Calculated properties

SiGe5N8 (R-3m), +2.25% shear strain between [11-20] and [1-100] | DFT-PBEsol | strain energy per atom: 3.074 meV per atom | shear stress: 4.456 GPa